According to scalar-relativistic r2SCAN, the sulfur–zirconium neutral-atom pair in isolation (sign convention: + for a positive Zr end, state: lowest found) has a dipole moment (1.1 Å apart) of 1.15 D, a dipole moment (1.2 Å apart) of 1.07 D, a dipole moment (1.3 Å apart) of -0.66 D, a dipole moment (1.4 Å apart) of 0.17 D, a dipole moment (1.5 Å apart) of 1.06 D and a dipole moment (1.6 Å apart) of 1.82 D. According to PBE0-D3(BJ), gaseous ZrF4(thf) (thf: tetrahydrofuran) has a dipole moment of 6.49 D, a HOMO energy of -8.79 eV, a theoretical HOMO-LUMO gap of 8.28 eV, a zero-point energy of 334.2 kJ/mol, a standard entropy at 298 K of 478 J/(mol K) and a harmonic wavenumber of the strongest infrared band of 647 cm-1. According to scalar-relativistic r2SCAN, the helium–titanium neutral-atom pair in isolation (sign convention: + for a positive Ti end, state: lowest found) has a dipole moment (0.6 Å apart) of 2.34 D, a dipole moment (0.7 Å apart) of 2.51 D, a dipole moment (0.8 Å apart) of 2.30 D, a dipole moment (0.9 Å apart) of 1.83 D, a dipole moment (1 Å apart) of 1.21 D and a dipole moment (1.1 Å apart) of 0.85 D. According to scalar-relativistic r2SCAN, the ruthenium–xenon neutral-atom pair in isolation (sign convention: + for a positive Xe end, state: lowest found) has a dipole moment (0.8 Å apart) of 3.18 D, a dipole moment (0.9 Å apart) of 3.78 D, a dipole moment (1 Å apart) of 2.73 D, a dipole moment (1.1 Å apart) of 1.08 D, a dipole moment (1.2 Å apart) of 0.76 D and a dipole moment (1.3 Å apart) of 0.12 D. According to ωB97X-D3(BJ), gaseous RhHCp(OH) has a dipole moment of 3.45 D. At the rev-vdW-DF2 level, gaseous C8H20GeN2O2 (SMILES CN(C)CC[O][Ge][O]CCN(C)C) (from the crystal with space group P212121, 8 formula units per primitive cell) shows a dipole moment of 0.04 D and a mean Ge-O bond length of 1.904 Å. According to ωB97M-V without VV10//ωB97X-D3(BJ), gaseous OEt (name: ethoxyl radical) (remark: a structure keeps a stray imaginary mode) has a dipole moment of 2.11 D. According to PBE0-D3(BJ), gaseous Y(SMe)3 has a dipole moment of 0.04 D, a HOMO energy of -6.78 eV, a theoretical HOMO-LUMO gap of 4.79 eV, a zero-point energy of 303.7 kJ/mol, a standard entropy at 298 K of 479 J/(mol K) and a harmonic wavenumber of the strongest infrared band of 365 cm-1.